Relaxed structures from a DFT study of SiH2(NHtBu)2 adsorbed on Ge(100)-(2×1), with one OH and one H on each dimer, and every OH on the same side of the row

They can include metastable forms and reference structures, such as a clean host or a free molecule. Learned potentials proposed many of the starting structures, and made any amorphous part.

A slab (Ge112H48O8), relaxed in r2SCAN+rVV10 with the first 64 atoms held:
168
Lattice="15.9997 0 0 0 15.9997 0 0 0 28" pbc="T T F"
H 0.801 2 5.005
H 3.195 2 5
H 4.801 2.001 5.005
H 7.194 2.001 5
H 8.801 2 5.005
H 11.194 2 5
H 12.801 2.001 5.005
H 15.194 2.001 5
H 0.803 6 5.005
H 3.202 6 5.012
H 4.803 6 5.005
H 7.202 6 5.012
H 8.803 6 5.005
H 11.202 6 5.012
H 12.803 6 5.005
H 15.202 6 5.012
H 0.801 9.999 5.005
H 3.195 9.999 5
H 4.801 10 5.005
H 7.194 10 5
H 8.801 9.999 5.005
H 11.194 9.999 5
H 12.801 10 5.005
H 15.194 10 5
H 0.803 14 5.005
H 3.202 13.999 5.012
H 4.803 14 5.005
H 7.202 13.999 5.012
H 8.803 14 5.005
H 11.202 13.999 5.012
H 12.803 14 5.005
H 15.202 13.999 5.012
Ge 2 2 5.94
Ge 6 2 5.94
Ge 10 2 5.94
Ge 14 2 5.94
Ge 2 6 5.94
Ge 6 6 5.94
Ge 10 6 5.94
Ge 14 6 5.94
Ge 2 10 5.94
Ge 6 10 5.94
Ge 10 10 5.94
Ge 14 10 5.94
Ge 2 14 5.94
Ge 6 14 5.94
Ge 10 14 5.94
Ge 14 14 5.94
Ge 2 0 7.354
Ge 6 0 7.354
Ge 10 0 7.354
Ge 14 0 7.354
Ge 2 4 7.354
Ge 6 4 7.354
Ge 10 4 7.354
Ge 14 4 7.354
Ge 2 8 7.354
Ge 6 8 7.354
Ge 10 8 7.354
Ge 14 8 7.354
Ge 2 12 7.354
Ge 6 12 7.354
Ge 10 12 7.354
Ge 14 12 7.354
Ge 0 0.03 8.762
Ge 4 0.03 8.762
Ge 8 0.03 8.762
Ge 12 0.03 8.762
Ge 0 3.972 8.762
Ge 4 3.972 8.761
Ge 8 3.972 8.761
Ge 12 3.972 8.761
Ge 0 8.03 8.762
Ge 4 8.03 8.762
Ge 8 8.03 8.762
Ge 12 8.03 8.762
Ge 0.001 11.971 8.762
Ge 4 11.971 8.761
Ge 8 11.971 8.761
Ge 12 11.971 8.761
Ge 0.003 6 10.095
Ge 4.004 6 10.095
Ge 8.003 6 10.095
Ge 12.004 6 10.095
Ge 0.004 14 10.095
Ge 4.002 14 10.095
Ge 8.004 14 10.095
Ge 12.002 14 10.095
Ge 3.997 2.001 10.252
Ge 7.998 2.001 10.252
Ge 11.997 2.001 10.252
Ge 15.998 2.001 10.253
Ge 3.998 10 10.252
Ge 7.997 10 10.252
Ge 11.998 10.001 10.252
Ge 15.997 10 10.252
Ge 2.004 5.989 11.464
Ge 6.004 5.99 11.465
Ge 10.004 5.989 11.464
Ge 14.004 5.99 11.465
Ge 2.004 13.991 11.466
Ge 6.004 13.988 11.463
Ge 10.004 13.991 11.466
Ge 14.004 13.988 11.463
Ge 1.997 2.002 11.711
Ge 5.997 2.003 11.709
Ge 9.997 2.002 11.711
Ge 13.997 2.003 11.71
Ge 1.997 10.003 11.71
Ge 5.997 10.002 11.71
Ge 9.997 10.002 11.71
Ge 13.997 10.002 11.71
Ge 1.999 4.1 13.022
Ge 5.999 4.1 13.022
Ge 9.999 4.1 13.022
Ge 13.999 4.1 13.023
Ge 2.002 7.896 13.004
Ge 6.001 7.896 13.007
Ge 10.002 7.896 13.004
Ge 14.001 7.897 13.007
Ge 1.999 12.1 13.023
Ge 5.999 12.099 13.022
Ge 9.999 12.1 13.022
Ge 13.999 12.1 13.022
Ge 2.002 15.897 13.009
Ge 6.002 15.895 13.001
Ge 10.001 15.897 13.009
Ge 14.002 15.895 13.002
Ge -0.001 4.722 14.285
Ge 3.998 4.722 14.285
Ge 7.998 4.722 14.285
Ge 11.998 4.723 14.285
Ge 0.009 7.235 14.253
Ge 4.007 7.236 14.253
Ge 8.009 7.235 14.252
Ge 12.007 7.236 14.253
Ge 3.999 12.722 14.285
Ge 7.998 12.722 14.285
Ge 11.998 12.722 14.285
Ge 15.998 12.722 14.285
Ge 0.005 15.235 14.253
Ge 4.011 15.235 14.252
Ge 8.005 15.236 14.253
Ge 12.011 15.235 14.252
H 0.001 4.208 15.733
H 4 4.208 15.733
H 8.001 4.208 15.733
H 12 4.208 15.733
H 0 12.207 15.733
H 4.002 12.208 15.733
H 7.999 12.208 15.733
H 12.001 12.208 15.733
O 0.161 7.927 15.907
O 4.151 7.927 15.908
O 8.16 7.927 15.907
O 12.15 7.927 15.908
O 0.141 15.927 15.909
O 4.171 15.927 15.907
O 8.14 15.928 15.909
O 12.169 15.927 15.907
H 3.298 7.94 16.358
H 7.311 7.936 16.364
H 11.297 7.941 16.358
H 15.311 7.936 16.364
H 3.325 15.931 16.37
H 7.284 15.944 16.352
H 11.323 15.931 16.369
H 15.284 15.946 16.351

A slab (C8Ge112H70N2O8Si), relaxed in r2SCAN+rVV10 with the first 64 atoms held:
201
Lattice="15.9997 0 0 0 15.9997 0 0 0 35" pbc="T T F"
H 0.801 2 5.005
H 3.195 2 5
H 4.801 2.001 5.005
H 7.194 2.001 5
H 8.801 2 5.005
H 11.194 2 5
H 12.801 2.001 5.005
H 15.194 2.001 5
H 0.803 6 5.005
H 3.202 6 5.012
H 4.803 6 5.005
H 7.202 6 5.012
H 8.803 6 5.005
H 11.202 6 5.012
H 12.803 6 5.005
H 15.202 6 5.012
H 0.801 9.999 5.005
H 3.195 9.999 5
H 4.801 10 5.005
H 7.194 10 5
H 8.801 9.999 5.005
H 11.194 9.999 5
H 12.801 10 5.005
H 15.194 10 5
H 0.803 14 5.005
H 3.202 13.999 5.012
H 4.803 14 5.005
H 7.202 13.999 5.012
H 8.803 14 5.005
H 11.202 13.999 5.012
H 12.803 14 5.005
H 15.202 13.999 5.012
Ge 2 2 5.94
Ge 6 2 5.94
Ge 10 2 5.94
Ge 14 2 5.94
Ge 2 6 5.94
Ge 6 6 5.94
Ge 10 6 5.94
Ge 14 6 5.94
Ge 2 10 5.94
Ge 6 10 5.94
Ge 10 10 5.94
Ge 14 10 5.94
Ge 2 14 5.94
Ge 6 14 5.94
Ge 10 14 5.94
Ge 14 14 5.94
Ge 2 0 7.354
Ge 6 0 7.354
Ge 10 0 7.354
Ge 14 0 7.354
Ge 2 4 7.354
Ge 6 4 7.354
Ge 10 4 7.354
Ge 14 4 7.354
Ge 2 8 7.354
Ge 6 8 7.354
Ge 10 8 7.354
Ge 14 8 7.354
Ge 2 12 7.354
Ge 6 12 7.354
Ge 10 12 7.354
Ge 14 12 7.354
Ge 0.001 0.03 8.763
Ge 3.998 0.032 8.761
Ge 8.002 0.031 8.762
Ge 11.998 0.029 8.765
Ge 0.004 3.972 8.762
Ge 3.996 3.973 8.762
Ge 8.004 3.972 8.762
Ge 11.996 3.971 8.763
Ge 0.001 8.03 8.762
Ge 3.999 8.028 8.761
Ge 8.002 8.028 8.763
Ge 11.999 8.029 8.763
Ge 0.008 11.972 8.761
Ge 3.992 11.971 8.76
Ge 8.007 11.971 8.76
Ge 11.993 11.973 8.762
Ge 0.007 6.001 10.094
Ge 4.001 6.001 10.096
Ge 8.008 5.999 10.097
Ge 12 5.999 10.097
Ge 0.018 14 10.094
Ge 3.981 14.001 10.089
Ge 8.022 14 10.092
Ge 11.983 14 10.1
Ge 3.994 9.999 10.249
Ge 8.002 10 10.25
Ge 0.006 2.001 10.254
Ge 3.987 2.002 10.253
Ge 8.009 2.002 10.254
Ge 11.989 2 10.257
Ge 0.001 10.001 10.25
Ge 11.994 10.002 10.252
Ge 6 13.956 11.413
Ge 14.004 13.956 11.428
Ge 2.004 5.999 11.471
Ge 6.005 5.981 11.46
Ge 10.005 5.995 11.476
Ge 14.005 5.982 11.458
Ge 2.002 14.023 11.502
Ge 9.999 14.021 11.508
Ge 1.997 1.996 11.734
Ge 5.997 2.011 11.686
Ge 9.997 1.996 11.739
Ge 13.998 2.006 11.694
Ge 1.998 10.006 11.712
Ge 5.997 9.995 11.697
Ge 9.997 10.011 11.716
Ge 13.998 10.002 11.702
Ge 6 15.874 12.904
Ge 14.005 15.872 12.92
Ge 1.998 4.107 13.023
Ge 6.001 4.095 13.024
Ge 10.002 4.104 13.037
Ge 14.001 4.097 13.022
Ge 2.001 7.905 13.02
Ge 6.003 7.892 12.99
Ge 10.001 7.907 13.017
Ge 14.005 7.895 12.986
Ge 1.997 12.106 13.02
Ge 6.003 12.092 13.001
Ge 10 12.108 13.034
Ge 13.996 12.092 13.02
Ge 1.992 15.917 13.1
Ge 10.004 15.916 13.101
Ge 12.02 7.247 14.246
Ge 4.071 15.22 14.233
Ge 7.935 15.226 14.24
Ge 3.999 4.724 14.284
Ge 7.996 4.728 14.291
Ge 12.007 4.737 14.287
Ge 15.998 4.727 14.287
Ge 4.019 7.237 14.25
Ge 7.999 7.242 14.255
Ge 15.997 7.241 14.254
Ge 4.008 12.711 14.271
Ge 7.987 12.715 14.285
Ge 12.003 12.721 14.295
Ge 15.997 12.717 14.282
Ge 12.077 15.238 14.26
Ge 15.937 15.229 14.272
H 4.003 4.212 15.734
H 7.984 4.223 15.742
H 12.031 4.248 15.743
H 15.997 4.212 15.735
H 0.018 12.183 15.72
H 4.026 12.208 15.725
H 7.954 12.2 15.73
H 12.01 12.196 15.737
O 0.094 7.934 15.912
O 4.205 7.929 15.903
O 8.105 7.931 15.913
O 12.206 7.943 15.899
O 4.489 15.892 15.866
O 7.74 15.906 15.905
O 12.434 15.932 15.87
O 15.786 15.878 15.941
H 14.85 0.037 16.132
H 6.797 15.941 16.128
H 7.235 7.971 16.328
H 15.22 7.973 16.321
H 3.371 7.922 16.386
H 11.368 7.95 16.376
H 11.081 2.09 16.512
H 3.795 15.749 16.519
H 11.615 15.887 16.45
H 9.309 2.03 16.565
H 9.384 15.704 16.995
C 10.212 2.149 17.17
H 14.058 12.192 17.238
H 9.726 13.267 17.478
H 12.761 14.437 17.52
N 10.244 15.744 17.546
H 10.191 3.141 17.627
H 14.871 13.59 17.964
C 10.275 1.061 18.243
C 14.32 12.67 18.184
N 12.242 13.912 18.21
H 12.01 11.222 18.259
Si 10.563 14.201 18.289
H 12.439 1.087 18.39
H 8.139 1.09 18.598
H 14.985 12.001 18.735
C 11.568 1.185 19.042
C 13.059 12.973 18.989
C 9.064 1.189 19.17
C 12.279 11.676 19.216
H 11.609 2.16 19.531
H 9.056 2.163 19.666
H 10.117 14.079 19.706
H 11.634 0.416 19.815
H 12.877 10.961 19.784
H 11.362 11.862 19.781
H 9.08 0.414 19.939
H 14 14.518 20.183
C 13.438 13.595 20.338
H 14.05 12.911 20.932
H 12.54 13.835 20.911

A slab (C8Ge112H70N2O8Si), relaxed in r2SCAN+rVV10 with the first 64 atoms held:
201
Lattice="15.9997 0 0 0 15.9997 0 0 0 35" pbc="T T F"
H 0.801 2 5.005
H 3.195 2 5
H 4.801 2.001 5.005
H 7.194 2.001 5
H 8.801 2 5.005
H 11.194 2 5
H 12.801 2.001 5.005
H 15.194 2.001 5
H 0.803 6 5.005
H 3.202 6 5.012
H 4.803 6 5.005
H 7.202 6 5.012
H 8.803 6 5.005
H 11.202 6 5.012
H 12.803 6 5.005
H 15.202 6 5.012
H 0.801 9.999 5.005
H 3.195 9.999 5
H 4.801 10 5.005
H 7.194 10 5
H 8.801 9.999 5.005
H 11.194 9.999 5
H 12.801 10 5.005
H 15.194 10 5
H 0.803 14 5.005
H 3.202 13.999 5.012
H 4.803 14 5.005
H 7.202 13.999 5.012
H 8.803 14 5.005
H 11.202 13.999 5.012
H 12.803 14 5.005
H 15.202 13.999 5.012
Ge 2 2 5.94
Ge 6 2 5.94
Ge 10 2 5.94
Ge 14 2 5.94
Ge 2 6 5.94
Ge 6 6 5.94
Ge 10 6 5.94
Ge 14 6 5.94
Ge 2 10 5.94
Ge 6 10 5.94
Ge 10 10 5.94
Ge 14 10 5.94
Ge 2 14 5.94
Ge 6 14 5.94
Ge 10 14 5.94
Ge 14 14 5.94
Ge 2 0 7.354
Ge 6 0 7.354
Ge 10 0 7.354
Ge 14 0 7.354
Ge 2 4 7.354
Ge 6 4 7.354
Ge 10 4 7.354
Ge 14 4 7.354
Ge 2 8 7.354
Ge 6 8 7.354
Ge 10 8 7.354
Ge 14 8 7.354
Ge 2 12 7.354
Ge 6 12 7.354
Ge 10 12 7.354
Ge 14 12 7.354
Ge 0.002 0.031 8.763
Ge 3.998 0.029 8.765
Ge 8.001 0.03 8.763
Ge 11.999 0.032 8.761
Ge 0.004 3.972 8.762
Ge 3.996 3.97 8.763
Ge 8.004 3.971 8.762
Ge 11.996 3.972 8.762
Ge 0.002 8.028 8.763
Ge 3.999 8.029 8.763
Ge 8.001 8.03 8.761
Ge 11.999 8.028 8.761
Ge 0.007 11.971 8.76
Ge 3.993 11.973 8.762
Ge 8.008 11.971 8.76
Ge 11.993 11.971 8.76
Ge 0.009 5.999 10.097
Ge 4 5.999 10.096
Ge 8.007 6 10.094
Ge 12.001 6 10.096
Ge 0.022 13.999 10.092
Ge 3.984 14 10.099
Ge 8.019 13.999 10.094
Ge 11.983 14.002 10.09
Ge 8.001 10.001 10.25
Ge 11.995 9.998 10.248
Ge 0.009 2.002 10.255
Ge 3.989 1.999 10.257
Ge 8.006 2.001 10.254
Ge 11.988 2.001 10.254
Ge 0.003 10 10.25
Ge 3.995 10.001 10.252
Ge 6.005 13.954 11.427
Ge 14.002 13.957 11.416
Ge 2.005 5.994 11.476
Ge 6.005 5.981 11.458
Ge 10.004 5.999 11.471
Ge 14.005 5.98 11.46
Ge 2 14.02 11.507
Ge 10.004 14.024 11.5
Ge 1.998 1.994 11.739
Ge 5.999 2.005 11.694
Ge 9.997 1.995 11.735
Ge 13.998 2.01 11.688
Ge 1.998 10.01 11.716
Ge 5.998 10.001 11.702
Ge 9.999 10.005 11.71
Ge 13.998 9.995 11.698
Ge 6.006 15.87 12.92
Ge 14.002 15.874 12.91
Ge 2.002 4.103 13.036
Ge 6.002 4.095 13.023
Ge 9.998 4.106 13.023
Ge 14.001 4.095 13.024
Ge 2.002 7.905 13.018
Ge 6.005 7.894 12.986
Ge 10.001 7.904 13.02
Ge 14.003 7.892 12.991
Ge 2.002 12.107 13.034
Ge 5.997 12.091 13.019
Ge 9.999 12.105 13.016
Ge 14.005 12.091 13.003
Ge 2.005 15.914 13.1
Ge 9.992 15.915 13.1
Ge 4.02 7.245 14.247
Ge 12.071 15.219 14.235
Ge 15.939 15.224 14.245
Ge 4.007 4.733 14.288
Ge 7.998 4.727 14.287
Ge 12 4.724 14.284
Ge 15.997 4.727 14.291
Ge 0 7.24 14.255
Ge 7.997 7.24 14.254
Ge 12.019 7.237 14.25
Ge 4.004 12.72 14.295
Ge 8.001 12.713 14.278
Ge 12.008 12.709 14.271
Ge 15.99 12.713 14.285
Ge 4.077 15.237 14.258
Ge 7.938 15.225 14.272
H 4.028 4.241 15.742
H 7.998 4.211 15.735
H 12.003 4.212 15.734
H 15.986 4.221 15.742
H 4.009 12.194 15.737
H 8.029 12.173 15.713
H 12.023 12.206 15.724
H 15.96 12.2 15.731
O 0.105 7.93 15.914
O 4.207 7.941 15.9
O 8.093 7.934 15.912
O 12.205 7.929 15.903
O 4.433 15.936 15.867
O 7.786 15.87 15.943
O 12.483 15.887 15.87
O 15.754 15.893 15.915
H 6.851 0.04 16.129
H 14.812 15.93 16.141
H 7.22 7.972 16.32
H 15.235 7.971 16.328
H 3.369 7.95 16.376
H 11.371 7.922 16.387
H 3.034 2.071 16.516
H 11.787 15.745 16.52
H 3.62 15.875 16.454
H 1.265 1.983 16.623
H 1.407 15.655 17.031
C 2.184 2.115 17.2
H 6.058 12.12 17.208
H 4.801 14.447 17.487
H 1.784 13.218 17.551
N 2.272 15.709 17.571
H 2.162 3.105 17.66
H 6.915 13.563 17.776
C 6.386 12.661 18.098
N 4.311 13.907 18.188
C 2.296 1.026 18.269
Si 2.633 14.176 18.32
H 4.462 1.096 18.357
H 4.086 11.23 18.436
H 7.092 12.032 18.644
H 0.17 1.013 18.683
C 3.608 1.172 19.032
C 5.184 13.021 18.968
C 1.109 1.132 19.23
C 4.425 11.746 19.337
H 3.643 2.145 19.525
H 1.096 2.106 19.724
H 3.71 0.402 19.8
H 2.231 14.077 19.752
H 5.068 11.068 19.902
H 1.162 0.359 19.998
H 3.555 11.969 19.958
H 6.203 14.644 19.98
C 5.658 13.734 20.24
H 6.317 13.095 20.834
H 4.803 14.014 20.859

A slab (C8Ge112H70N2O8Si), relaxed in r2SCAN+rVV10 with the first 64 atoms held:
201
Lattice="15.9997 0 0 0 15.9997 0 0 0 35" pbc="T T F"
H 0.801 2 5.005
H 3.195 2 5
H 4.801 2.001 5.005
H 7.194 2.001 5
H 8.801 2 5.005
H 11.194 2 5
H 12.801 2.001 5.005
H 15.194 2.001 5
H 0.803 6 5.005
H 3.202 6 5.012
H 4.803 6 5.005
H 7.202 6 5.012
H 8.803 6 5.005
H 11.202 6 5.012
H 12.803 6 5.005
H 15.202 6 5.012
H 0.801 9.999 5.005
H 3.195 9.999 5
H 4.801 10 5.005
H 7.194 10 5
H 8.801 9.999 5.005
H 11.194 9.999 5
H 12.801 10 5.005
H 15.194 10 5
H 0.803 14 5.005
H 3.202 13.999 5.012
H 4.803 14 5.005
H 7.202 13.999 5.012
H 8.803 14 5.005
H 11.202 13.999 5.012
H 12.803 14 5.005
H 15.202 13.999 5.012
Ge 2 2 5.94
Ge 6 2 5.94
Ge 10 2 5.94
Ge 14 2 5.94
Ge 2 6 5.94
Ge 6 6 5.94
Ge 10 6 5.94
Ge 14 6 5.94
Ge 2 10 5.94
Ge 6 10 5.94
Ge 10 10 5.94
Ge 14 10 5.94
Ge 2 14 5.94
Ge 6 14 5.94
Ge 10 14 5.94
Ge 14 14 5.94
Ge 2 0 7.354
Ge 6 0 7.354
Ge 10 0 7.354
Ge 14 0 7.354
Ge 2 4 7.354
Ge 6 4 7.354
Ge 10 4 7.354
Ge 14 4 7.354
Ge 2 8 7.354
Ge 6 8 7.354
Ge 10 8 7.354
Ge 14 8 7.354
Ge 2 12 7.354
Ge 6 12 7.354
Ge 10 12 7.354
Ge 14 12 7.354
Ge 4.002 0.029 8.763
Ge 7.998 0.03 8.763
Ge 12.002 0.031 8.762
Ge 15.997 0.029 8.761
Ge 4.004 3.971 8.762
Ge 7.997 3.97 8.763
Ge 12.003 3.971 8.762
Ge 15.997 3.972 8.761
Ge -0.001 8.03 8.761
Ge 4.001 8.028 8.763
Ge 8 8.03 8.762
Ge 12.001 8.03 8.762
Ge 4.007 11.971 8.761
Ge 7.993 11.973 8.763
Ge 12.007 11.972 8.762
Ge 15.993 11.97 8.76
Ge 0.001 6.002 10.092
Ge 4.006 5.999 10.097
Ge 8.004 6 10.094
Ge 12.004 6.001 10.095
Ge 4.024 13.999 10.096
Ge 7.984 14.002 10.099
Ge 12.018 14.001 10.094
Ge 15.981 13.998 10.092
Ge 15.987 2 10.249
Ge 4.011 2 10.253
Ge 7.99 1.999 10.256
Ge 12.003 2.001 10.254
Ge 4.001 10 10.252
Ge 7.996 10.001 10.252
Ge 12 10.001 10.252
Ge 15.994 10 10.252
Ge 2.001 13.957 11.417
Ge 10.003 13.967 11.427
Ge 2.002 5.989 11.459
Ge 6.008 5.99 11.468
Ge 10.005 5.986 11.464
Ge 14.004 5.994 11.465
Ge 6.002 14.02 11.512
Ge 14.001 14.017 11.503
Ge 1.996 2.008 11.681
Ge 6 1.99 11.737
Ge 9.996 2.004 11.697
Ge 13.996 1.995 11.729
Ge 1.996 9.993 11.703
Ge 5.998 10.008 11.715
Ge 9.999 10 11.705
Ge 13.997 10.008 11.716
Ge 1.998 15.876 12.908
Ge 9.994 15.874 12.932
Ge 1.995 4.094 13.009
Ge 6.008 4.099 13.025
Ge 9.999 4.096 13.023
Ge 13.998 4.103 13.021
Ge 2.003 7.893 13.005
Ge 6.004 7.9 13.008
Ge 10.003 7.896 13.001
Ge 14.002 7.899 13.009
Ge 2 12.091 13.005
Ge 6.005 12.104 13.036
Ge 9.999 12.098 13.007
Ge 13.992 12.106 13.034
Ge 6.006 15.914 13.108
Ge 13.991 15.916 13.089
Ge 4.009 7.229 14.25
Ge 0.066 15.228 14.234
Ge 3.934 15.224 14.242
Ge 0.001 4.719 14.281
Ge 3.996 4.719 14.261
Ge 8.005 4.727 14.291
Ge 11.998 4.722 14.286
Ge 0.01 7.233 14.253
Ge 8.012 7.237 14.251
Ge 12.006 7.235 14.253
Ge 0.007 12.717 14.279
Ge 3.989 12.715 14.28
Ge 8.013 12.721 14.289
Ge 11.985 12.728 14.288
Ge 8.069 15.242 14.288
Ge 11.941 15.242 14.268
H 0.01 4.204 15.73
H 3.975 4.206 15.704
H 8.025 4.231 15.744
H 12.001 4.208 15.734
H 0.03 12.216 15.732
H 3.959 12.205 15.73
H 8.046 12.151 15.715
H 11.971 12.201 15.731
O 0.156 7.915 15.914
O 4.151 7.894 15.918
O 8.158 7.926 15.91
O 12.144 7.925 15.911
O 0.474 15.913 15.864
O 3.74 15.879 15.918
O 8.432 15.927 15.893
O 11.837 15.915 15.928
H 2.798 15.978 16.122
H 10.906 0.016 16.175
H 6.049 2.583 16.409
H 3.297 7.897 16.366
H 7.304 7.94 16.357
H 11.286 7.949 16.35
H 15.299 7.942 16.356
H 7.614 0.055 16.45
H 15.765 15.796 16.506
H 5.362 0.177 16.978
H 3.694 2.562 17.204
H 5.59 13.804 17.215
H 7.36 13.924 17.283
N 6.197 0.361 17.538
Si 6.449 2.067 17.748
H 4.558 4.954 17.72
C 6.447 13.964 17.877
H 7.887 2.317 18.006
C 3.377 2.506 18.249
H 2.349 2.867 18.301
H 3.392 1.458 18.552
H 6.471 13.146 18.601
C 6.325 15.315 18.584
C 4.2 4.823 18.742
H 3.175 5.2 18.801
H 8.462 15.635 18.768
H 4.19 15.119 18.898
N 5.661 2.869 19.044
C 4.275 3.348 19.154
H 4.824 5.433 19.399
C 7.579 15.581 19.409
C 5.091 15.304 19.488
H 6.275 3.343 19.692
H 4.985 0.264 19.996
H 7.495 0.518 19.966
H 7.726 14.776 20.132
H 5.171 14.517 20.242
C 3.816 3.202 20.606
H 2.798 3.578 20.731
H 3.84 2.156 20.914
H 4.469 3.771 21.273

A slab (C8Ge112H70N2O8Si), relaxed in r2SCAN+rVV10 with the first 64 atoms held:
201
Lattice="15.9997 0 0 0 15.9997 0 0 0 35" pbc="T T F"
H 0.801 2 5.005
H 3.195 2 5
H 4.801 2.001 5.005
H 7.194 2.001 5
H 8.801 2 5.005
H 11.194 2 5
H 12.801 2.001 5.005
H 15.194 2.001 5
H 0.803 6 5.005
H 3.202 6 5.012
H 4.803 6 5.005
H 7.202 6 5.012
H 8.803 6 5.005
H 11.202 6 5.012
H 12.803 6 5.005
H 15.202 6 5.012
H 0.801 9.999 5.005
H 3.195 9.999 5
H 4.801 10 5.005
H 7.194 10 5
H 8.801 9.999 5.005
H 11.194 9.999 5
H 12.801 10 5.005
H 15.194 10 5
H 0.803 14 5.005
H 3.202 13.999 5.012
H 4.803 14 5.005
H 7.202 13.999 5.012
H 8.803 14 5.005
H 11.202 13.999 5.012
H 12.803 14 5.005
H 15.202 13.999 5.012
Ge 2 2 5.94
Ge 6 2 5.94
Ge 10 2 5.94
Ge 14 2 5.94
Ge 2 6 5.94
Ge 6 6 5.94
Ge 10 6 5.94
Ge 14 6 5.94
Ge 2 10 5.94
Ge 6 10 5.94
Ge 10 10 5.94
Ge 14 10 5.94
Ge 2 14 5.94
Ge 6 14 5.94
Ge 10 14 5.94
Ge 14 14 5.94
Ge 2 0 7.354
Ge 6 0 7.354
Ge 10 0 7.354
Ge 14 0 7.354
Ge 2 4 7.354
Ge 6 4 7.354
Ge 10 4 7.354
Ge 14 4 7.354
Ge 2 8 7.354
Ge 6 8 7.354
Ge 10 8 7.354
Ge 14 8 7.354
Ge 2 12 7.354
Ge 6 12 7.354
Ge 10 12 7.354
Ge 14 12 7.354
Ge 0.002 0.029 8.762
Ge 3.997 0.03 8.761
Ge 8.003 0.031 8.764
Ge 11.997 0.03 8.764
Ge 0.005 3.972 8.76
Ge 3.995 3.973 8.76
Ge 8.006 3.97 8.764
Ge 11.994 3.971 8.763
Ge 0.001 8.028 8.762
Ge 3.999 8.029 8.762
Ge 8.001 8.031 8.763
Ge 11.999 8.031 8.763
Ge 0.009 11.968 8.759
Ge 3.991 11.97 8.759
Ge 8.01 11.976 8.764
Ge 11.99 11.974 8.763
Ge 0.005 6 10.095
Ge 4 6 10.095
Ge 8.007 6.001 10.095
Ge 11.999 6.001 10.096
Ge 0.023 13.996 10.089
Ge 3.978 13.998 10.089
Ge 8.031 14.005 10.103
Ge 11.976 14.002 10.099
Ge 0.008 2.002 10.249
Ge 3.988 2.003 10.249
Ge 8.013 1.999 10.258
Ge 11.983 2.001 10.255
Ge 0.002 9.999 10.251
Ge 3.992 9.999 10.251
Ge 8.003 10.002 10.253
Ge 11.993 10.002 10.254
Ge 5.999 13.954 11.408
Ge 14.003 13.951 11.409
Ge 2.003 5.999 11.47
Ge 6.004 5.979 11.459
Ge 10.003 6.002 11.473
Ge 14.003 5.978 11.46
Ge 2 14.019 11.507
Ge 10.007 14.044 11.533
Ge 1.998 1.996 11.729
Ge 5.996 2.011 11.682
Ge 13.997 2.009 11.681
Ge 1.997 10.008 11.719
Ge 5.996 9.996 11.698
Ge 9.997 10.014 11.723
Ge 13.999 9.996 11.701
Ge 9.999 1.985 11.752
Ge 6.003 15.873 12.891
Ge 14.006 15.871 12.887
Ge 1.998 4.105 13.021
Ge 6.001 4.093 13.023
Ge 9.998 4.107 13.022
Ge 13.999 4.09 13.022
Ge 2.001 7.903 13.021
Ge 6.003 7.891 12.989
Ge 10.002 7.907 13.024
Ge 14.004 7.89 12.99
Ge 1.993 12.107 13.037
Ge 6.002 12.094 12.999
Ge 9.996 12.115 13.04
Ge 14.004 12.091 13.006
Ge 1.991 15.92 13.096
Ge 10.014 15.925 13.162
Ge 4.02 7.234 14.249
Ge 4.073 15.227 14.223
Ge 4 4.721 14.282
Ge 7.998 4.724 14.288
Ge 11.999 4.721 14.285
Ge 15.997 4.72 14.285
Ge 7.997 7.238 14.256
Ge 12.02 7.234 14.251
Ge 15.998 7.234 14.255
Ge 4.011 12.718 14.275
Ge 7.981 12.73 14.284
Ge 12.014 12.715 14.284
Ge 15.986 12.735 14.287
Ge 12.124 15.223 14.285
Ge 15.928 15.248 14.257
Ge 7.915 15.252 14.273
H -0.001 4.206 15.733
H 4.003 4.21 15.732
H 7.997 4.209 15.736
H 12.004 4.21 15.735
H 4.038 12.223 15.732
H 7.948 12.153 15.707
H 12.045 12.175 15.727
H 15.965 12.21 15.732
O 0.093 7.922 15.915
O 4.207 7.924 15.905
O 8.083 7.929 15.916
O 12.205 7.926 15.906
O 12.658 15.838 15.885
O 4.486 15.907 15.857
O 15.723 15.923 15.904
O 7.624 15.961 15.9
H 6.666 0.008 16.055
H 14.766 0.013 16.058
H 7.205 7.965 16.316
H 15.219 7.955 16.323
H 3.371 7.916 16.385
H 11.373 7.901 16.392
H 9.672 14.259 16.388
H 3.802 15.742 16.515
H 12.249 15.331 16.638
H 6.837 13.625 17.256
H 9.981 0.488 17.388
Si 9.883 15.039 17.645
H 11.626 13.485 17.798
H 8.961 12.346 17.857
N 11.482 14.46 18.04
H 14.142 14.953 18.069
C 6.583 13.658 18.317
H 12.521 0.869 18.541
H 5.99 14.56 18.49
H 5.964 12.79 18.557
H 13.814 13.345 18.729
N 8.664 14.87 18.837
C 8.679 12.425 18.91
C 13.747 14.418 18.934
H 8.126 15.719 18.962
H 8.095 11.539 19.159
C 7.857 13.685 19.17
C 12.302 14.82 19.223
C 12.214 0.329 19.438
H 9.586 12.422 19.518
H 11.197 0.633 19.694
H 14.385 14.635 19.792
H 12.867 0.622 20.261
H 11.865 13.003 20.329
C 11.805 14.086 20.471
C 7.48 13.752 20.651
H 10.768 14.351 20.68
H 6.856 12.901 20.933
H 6.921 14.667 20.863
H 8.376 13.749 21.273
H 12.416 14.343 21.34
